Computed values

- Ge (Fd-3m) substitutionally doped with 1.4×10²¹ cm⁻³ O (3.12 at.%), periodic array of neutral dopants, at the undoped r2SCAN lattice, site symmetry mm2, no spin-orbit coupling, conduction band edge taken at L: LAK on r2SCAN geometries (remark: not checked against measurements; the host is distorted throughout the cell; another form is close in energy, and other methods may prefer it; its carriers are neither clearly free nor bound) ΔE_C on doping, lowest sublevel of the split edge -0.267 eV, Bloch spectral weight of the lowest-lying level of the split CB edge 20 %, shift with doping of the next-to-lowest level of the split conduction band minimum (CBM) 0.154 eV, spectral weight of the second-lowest level of the split conduction band edge 39 %, shift ΔE of the third-lowest CBM-derived level upon doping 0.354 eV, percentage spectral weight of the third-lowest split CBM level 16 %